formula & symmetry & case & theory & remark & E$_{surf}$ [J m⁻²] \\
\hline
GdCu2Ge2 & I4/mmm & (100) surface, 6.0 Å film & PET-OMat-S (machine-learned potential) & - & 1.5 \\
La$_2$PtSe & No. 194 & (11$\bar{2}$0)-oriented surface, 8.2 Å film & DFT (PBEsol) & - & 0.9 \\
NbW3Mo & Fmm2 & (010) surface, 4.5 Å film & DFT (PBEsol) & - & 3.2 \\
Zr$_2$Ti$_4$MoN$_7$ & No. 12 & (100)-oriented surface, 9.6 Å film & DFT-LDA & doubtful: it includes the strain energy of another functional's geometry & 2.4 \\
SrAg$_3$Ga & No. 107 & (100)-oriented surface, 7.0 Å film & HISS & doubtful: it includes the strain energy of another functional's geometry & 0.8 \\
Mg$_3$ZnAl$_3$Ge$_2$ & No. 189 & (10$\bar{1}$0)-oriented surface, 5.8 Å film & HSE06 hybrid DFT & doubtful: it includes the strain energy of another functional's geometry & 0.9 \\
low-cristobalite AlPO$_4$ & - & (110)-oriented surface, 10.2 Å film & DFT-LDA & doubtful: it includes the strain energy of another functional's geometry & 1.0 \\
TiTaCo$_2$ & No. 123 & (110)-oriented surface, 8.0 Å film & DFT-LDA & doubtful: it includes the strain energy of another functional's geometry & 2.8 \\
ordered MgIn$_{0.8}$Al$_{0.2}$ & No. 123 & (110)-oriented surface, 6.8 Å film & DFT-LDA & doubtful: it includes the strain energy of another functional's geometry & 0.7 \\
Hf$_2$Sn & No. 139 & (001)-oriented surface, 14.4 Å film & mBEEF & - & 2.7 \\
K3LaBr6 & R-3 & (11-20) surface, 12.4 Å film & PET-OMat-S (machine-learned potential) & - & 0.2 \\
In$_3$Se$_2$S$_2$ & No. 12 & (010)-oriented surface, 7.7 Å film & DFT (PBEsol) & - & 0.3 \\
Nb6Mo5Cu & Immm & (001) surface, 13.5 Å film & HSE06 hybrid DFT & doubtful: it includes the strain energy of another functional's geometry & 3.0 \\
Sc$_2$Ge & No. 129 & (101)-oriented surface, 10.6 Å film & HSE03 & doubtful: it includes the strain energy of another functional's geometry & 1.7 \\
double perovskite Sr$_2$CuWO$_6$ & - & (100)-oriented surface, 10.7 Å film & DFT (PBEsol) & - & 1.0 \\
NpAsS & No. 129 & (100)-oriented surface, 9.5 Å film & SOGGA & doubtful: it includes the strain energy of another functional's geometry & 1.4 \\
BaRh$_2$In & No. 166 & (10$\bar{1}$0)-oriented surface, 5.3 Å film & DFT (PBEsol) & - & 0.8 \\
BeP2 & P21/c & (001) surface, 3.4 Å film & rSCAN & doubtful: it includes the strain energy of another functional's geometry & 0.8 \\
BeGeSb$_2$ & No. 122 & (110)-oriented surface, 8.2 Å film & HSE06 hybrid DFT & doubtful: it includes the strain energy of another functional's geometry & 0.8 \\
Ti2Ta4Nb & P-1 & (010) surface, 6.1 Å film & HSE06 hybrid DFT & doubtful: it includes the strain energy of another functional's geometry & 2.6 \\
PdCuSn2 & P-3m1 & (11-20) surface, 8.2 Å film & r2SCAN+SOC & doubtful: it includes the strain energy of another functional's geometry & 1.0 \\
Si$_2$CGe & No. 12 & (010)-oriented surface, 3.5 Å film & MACE-MPA-0 (machine-learned potential) & - & 0.5 \\
SrMgAgSn2 & I-4m2 & (100) surface, 9.2 Å film & r2SCAN+D3(BJ) & - & 1.0 \\
TiW$_3$ & No. 225 & (110)-oriented surface, 4.4 Å film & PET-OMAD-S (machine-learned potential) & - & 3.0 \\
Ti$_4$NbGe$_3$ & No. 140 & (100)-oriented surface, 10.0 Å film & DFT (PBEsol) & - & 2.3 \\
ScAu$_2$AgGa$_2$ & No. 164 & (11$\bar{2}$0)-oriented surface, 4.4 Å film & HSE06 hybrid DFT & doubtful: it includes the strain energy of another functional's geometry & 1.0 \\
Rh$_2$ZnGe & No. 225 & (110)-oriented surface, 10.6 Å film & HSE06 hybrid DFT & doubtful: it includes the strain energy of another functional's geometry & 1.3 \\
ZrGaSe & No. 129 & (100)-oriented surface, 9.1 Å film & r2SCAN meta-GGA & - & 1.4 \\
Sc$_4$Co$_2$Au & No. 166 & (0001)-oriented surface, 14.2 Å film & DFT-LDA & doubtful: it includes the strain energy of another functional's geometry & 1.4 \\
Zr$_2$NiCu & No. 11 & (001)-oriented surface, 5.9 Å film & DFT-LDA & doubtful: it includes the strain energy of another functional's geometry & 2.3 \\
LaCu$_2$Zn$_4$ & No. 139 & (101)-oriented surface, 4.0 Å film & r2SCAN+D3(BJ)+SOC & - & 1.6 \\
Au$_3$In$_2$Sn & No. 11 & (010)-oriented surface, 5.8 Å film & HSE03 & doubtful: it includes the strain energy of another functional's geometry & 0.6 \\